{"compound": "Mn2NTe", "space_group": "Cmcm", "method": "r2SCAN meta-GGA", "remark": "the magnetic order is undecided", "largest atomic moment [μB]": 3.28, "magnetisation [T]": 0.07, "size of the spin polarisation at Fermi level [%]": 11, "lead of parallel spins over the best other order [meV per magnetic atom]": -208}
{"compound": "tetragonal Ni4MoO5", "space_group": "I4/m", "method": "r2SCAN+U", "largest atomic moment [μB]": 1.77, "magnetisation [T]": 0.00, "size of the spin polarisation at Fermi level [%]": 0.00, "lead of parallel spins over the best other order [meV per magnetic atom]": -8}
{"compound": "orthorhombic Ti2O3", "space_group": "Pbca", "method": "r2SCAN+U", "remark": "the magnetic order is undecided", "largest atomic moment [μB]": 0.66, "magnetisation [T]": 0.00, "lead of parallel spins over the best other order [meV per magnetic atom]": -13}
{"compound": "hexagonal Ti2Be3Si", "space_group": "P63/mmc", "method": "r2SCAN meta-GGA", "largest atomic moment [μB]": 0.64, "magnetisation [T]": 0.29, "size of the spin polarisation at Fermi level [%]": 42, "lead of parallel spins over the best other order [meV per magnetic atom]": 9}
{"compound": "trigonal Ti2H3Se", "space_group": "P-3m1", "method": "r2SCAN meta-GGA", "remark": "the magnetic order is undecided", "largest atomic moment [μB]": 0.10, "magnetisation [T]": 0.02, "size of the spin polarisation at Fermi level [%]": 20, "lead of parallel spins over the best other order [meV per magnetic atom]": 2}
{"compound": "La2NiSe2S2", "space_group": "I4/mmm", "method": "DFT (PBEsol)", "remark": "the magnetic order is undecided", "largest atomic moment [μB]": 0.32, "magnetisation [T]": 0.00, "size of the spin polarisation at Fermi level [%]": 0.00, "lead of parallel spins over the best other order [meV per magnetic atom]": -2}
{"compound": "tetragonal Sr3NbO5", "space_group": "P4/mmm", "method": "r2SCAN+rVV10", "remark": "the magnetic order is undecided", "largest atomic moment [μB]": 0.31, "magnetisation [T]": 0.00, "size of the spin polarisation at Fermi level [%]": 0.00, "lead of parallel spins over the best other order [meV per magnetic atom]": -1}
{"compound": "trigonal Nb2V4O9", "space_group": "P3c1", "method": "r2SCAN+U", "largest atomic moment [μB]": 2.03, "magnetisation [T]": 0.00, "lead of parallel spins over the best other order [meV per magnetic atom]": -181}